Formula  Case  Method  Remark  Integral adsorption energy per adsorbate at 5.0 nm⁻² (negative if bound) [eV]
adsorbed AlF on the (100) surface of iridium  cell cross-section 1.19 nm^2  optB88-vdW//rev-vdW-DF2  not checked against measurements; lies above a mixture of thinner and denser layers in rev-vdW-DF2  -4.09